Computed values

## alpha-Al2O3 (R-3c), Ge on Al's site next to Zr on Al's site, in its lowest form at each charge
DFT-HSE06 results
remark: the supercell may bias an open shell's anisotropy; not checked against measurements
thermodynamic transition level ε(-1/-2) relative to the valence band maximum at a hydrostatic volumetric strain of -1.5%: 7.029 eV
thermodynamic transition level ε(-1/-2) relative to the valence band maximum at a hydrostatic volumetric strain of +1.5%: 6.755 eV
(-1/-2) charge transition level above the VBM at -2% biaxial strain in the (001) plane: 7.211 eV
(-1/-2) charge transition level above the VBM at +2% biaxial strain in the (001) plane: 6.356 eV
CTL (-1/-2) referenced to the valence band edge at -1% strain, uniaxial loading along [100]: 6.944 eV
CTL (-1/-2) referenced to the valence band edge at +1% strain, uniaxial loading along [100]: 6.794 eV

## hydroxylated monoclinic ZrO2(-111), with 4.5 bridging OH per nm², C atom (in C4H13HfN2O; bonded to 3 H and N; one of 4 alike) of the adsorbed product of the step O-Hf(NMe2)3* + H2O → O-Hf(NMe2)2(OH)* + HNMe2 (earlier: Hf(NMe2)4 binds at O-H and loses NMe2 as HNMe2), coverage 0.75 per nm²
PBEsol ΔSCF on r2SCAN+rVV10 geometries results
remark: not checked against measurements; the product may have lower forms
core-level C 1s binding-energy shift relative to C bonded to 3 H and N in gaseous Hf(NMe2)4, a mean over 8 such atoms: -0.87 eV

## amorphous indium gallium zinc oxide with an atomic ratio of In:Ga:Zn = 2:1:3, O atom (bonded to 1 In, 1 Ga and 1 Zn at 1.83 to 2.17 Å), quenched structure 7, no defects
HSE06 on r2SCAN geometries results
remark: such values missed their lab check; a learned potential made the glass
¹⁷O NMR quadrupolar coupling parameter C_Q: 3.47 MHz

## monoclinic HfO2(001) film on an amorphous SiO2 substrate, Hf atom (bonded to 5 O at 1.95 to 2.12 Å; 2.1 Å from the defect's centre; 1.7 Å into the monoclinic HfO2 from the interface) at an O vacancy (charge +2; 0.8 Å into the monoclinic HfO2 from the interface) in a stack
PBEsol ΔSCF on HSE06 geometries results
remark: atoms' shifts narrowly missed their lab check; one small model of the interface; the frozen core made Hf's shifts 21% too large in test molecules; not converged with the cell's size
Hf 4f core-level shift (CLS) referenced to the same atom in the defect-free cell: 1.36 eV
initial-state component of the Hf 4f CLS vs. the same atom in the defect-free cell: 1.45 eV

## otherwise clean GaN(10-10) with one Mg placed in the nearest top site of like kind that is not bonded to the site, reaction NH3(g) + CH3* → NH2* + CH4(g) (exchange with a surface group; the molecule's H atom bonds to the surface group's C atom, and the rest of the molecule stays on the surface) at a surface Ga atom, N-H at a neighbouring site, 1.32 nm² periodic surface cell
r2SCAN+rVV10 results
transition-state Bader charge of the reacting Ga atom: 1.66 e
transition-state Bader charge of the reacting C atom: -0.44 e
transition-state Bader charge of the reacting N atom: -1.26 e
transition-state Bader charge of the reacting H atom: 0.34 e

## CoAl (Pm-3m), under a constant hydrostatic tension of 2 GPa, in shear on (110) along [001], other stresses relaxed, stress and strain counted from the hydrostatic state
DFT-r2SCAN results
remark: run without spin, though a magnetic state lies lower at the highest stress
stiffness of the softest long-wavelength acoustic mode at a shear strain of 24.5%: 6.8 GPa

## HfO2 on Si(001) with an interfacial SiO2 layer, Si atom (bonded to 1 O at 1.62 Å and 3 Si at 2.32 to 2.35 Å; bonded to the added O; 4.7 Å into the Si from the Si/SiO2 interface at the channel's upper face) at interstitial O (charge 0; 3.5 Å into the Si from the Si/SiO2 interface at the channel's upper face) in a stack
HSE06 ΔSCF results
remark: atoms' shifts narrowly missed their lab check; one small model of the interface; the frozen core made Si's shifts 12% too large in test molecules
Si 2p core-level binding-energy shift ΔE_B from the average peak position inside the pristine silicon: 0.66 eV

## intermediate of the gas-phase oxidative addition NbHCp2 + SiH4 → NbH2(SiH3)Cp2, spin multiplicity 3, containing both old and new bonds
PBE0-D3(BJ)//ωB97X-D3(BJ) results
remark: not checked against measurements
ΔH(298 K) relative to separated reactants: 55.1 kJ/mol